DFT results

Li3Ga2 (R-3m, #166) by DFT-r2SCAN → energy of formation -0.35 eV per atom
KPdPS4 (I4/mcm, #140) by r2SCAN+rVV10 → energy above hull 0.0 meV/atom, cohesive energy 3.76 eV/atom, density 2.73 g/cm³
YPdCu4 (P-6m2, #187) by DFT-r2SCAN → bulk modulus 129 GPa
Sr2MgIr4Sb3 (P-4m2, #115) by DFT-r2SCAN → colour CIELAB (L*) 77, colour CIELAB (a*) -5, colour CIELAB (b*) 8, colour CIELAB (C*) 9
Y10RhAl3 (P6_3/mmc, #194) by DFT-r2SCAN → energy of formation -0.37 eV per atom
YHfCo4 (F-43m, #216) by DFT-r2SCAN → permittivity at 633 nm (ε1) 0.07, permittivity at 633 nm (ε2) 34
Ba12Cu6Al (Im-3, #204) by DFT-r2SCAN → nearest neighbours (Cu–Cu) 2.43 Å, nearest neighbours (Ba–Cu) 3.31 Å, nearest neighbours (Ba–Al) 4.05 Å
CsIn2PuCl6 (P1, #1) by r2SCAN+rVV10 → site moments (Pu) 4.71 μB
ScZrRhAu (P4mm, #99) by DFT-r2SCAN → states at the Fermi level per eV per atom of its element (Sc 3d) 0.61, states at the Fermi level per eV per atom of its element (Zr 4d) 1.54, states at the Fermi level per eV per atom of its element (Rh 4d) 0.47, states at the Fermi level per eV per atom of its element (Au 5d) 0.12
(O2)Bi2F6 (Cmce) by r2SCAN+rVV10 → calculated least direct gap 2.61 eV, calculated band gap with spin-orbit coupling 2.47 eV
C9H7ClF3NO4S (P-1) by r2SCAN+rVV10 → distance to the next valence band 0.16 eV
Li2PbHgF8 (C2/m, #12) by DFT-r2SCAN → hole mass (along a) 1.2 m_e, hole mass (normal to the ab plane) 10 m_e
Tl2Pd3(P2O7)2 (Imma) by DFT-r2SCAN → mean electron mass 1.90 electron masses
Y6Al2N (Fm-3m) by DFT-r2SCAN → reflectance (450 nm) 54 %, reflectance (550 nm) 50 %, reflectance (633 nm) 59 %, reflectance (650 nm) 58 %
Sr2Zn3InGe4 (P-4m2, #115) by DFT-r2SCAN → mean Bader basin volume (Sr) 19.5 Å³, mean Bader basin volume (Zn) 17.2 Å³, mean Bader basin volume (In) 22.8 Å³, mean Bader basin volume (Ge) 25.6 Å³
ordered Fe3Sn0.5Si0.5 (P4/mmm, #123) by DFT-r2SCAN → calculated band gap with spin-orbit coupling 0.00 eV
Y6NiRu5 (Cmmm, #65) by DFT-r2SCAN → electrons per atom (filled shells, Y 4d) 2.1, band centre from the Fermi level (filled shells, Y 4d) -1.84 eV, electrons per atom (filled shells, Ni 3d) 8.9, band centre from the Fermi level (filled shells, Ni 3d) -1.68 eV, electrons per atom (filled shells, Ru 4d) 7.5, band centre from the Fermi level (filled shells, Ru 4d) -1.46 eV
LaPdPtAl (P-6m2, #187) by DFT-r2SCAN → electrons per atom (filled shells, La 5d) 2.0, band centre from the Fermi level (filled shells, La 5d) -2.75 eV, electrons per atom (filled shells, La 4f) 0.2, band centre from the Fermi level (filled shells, La 4f) -2.40 eV, electrons per atom (filled shells, Pd 4d) 9.3, band centre from the Fermi level (filled shells, Pd 4d) -3.46 eV
ZrCu2 (Cmcm) by DFT-r2SCAN → unscreened plasma energy of free electrons 2.41 eV, least unscreened plasma energy over polarisations 1.56 eV, lowest plasmon 14.22 eV, plasmonic quality −ε1/ε2 at 633 nm 0.02, sunlight absorbed by an opaque piece 44 %, daylight through a 10 nm film 20 %
La2Pt2SbP (P3m1, #156) by DFT-r2SCAN → reflectance (450 nm) 40 %, reflectance (550 nm) 40 %, reflectance (633 nm) 42 %, reflectance (650 nm) 42 %
LaNb4O6 (P4/mmm, #123) by DFT-r2SCAN → elastic constant (C11) 460 GPa, elastic constant (C12) 114 GPa, elastic constant (C13) 122 GPa, elastic constant (C33) 336 GPa, elastic constant (C44) 91.7 GPa, elastic constant (C66) 108 GPa
La2CoSnO6 (C2/m, #12) by r2SCAN+U → electrons per atom (filled shells, La 5d) 1.2, band centre from the valence band top (filled shells, La 5d) -3.21 eV, electrons per atom (filled shells, La 4f) 0.2, band centre from the valence band top (filled shells, La 4f) -2.42 eV, electrons per atom (filled shells, Co 3d) 7.2, band centre from the valence band top (filled shells, Co 3d) -2.50 eV
YPtAsO (P4/nmm, #129) by DFT-r2SCAN → states at the Fermi level 0.37 per eV per atom
Ba2CuO2F2 (I4/mmm, #139) by r2SCAN+U → energy above hull 74 meV/atom, density 5.74 g/cm³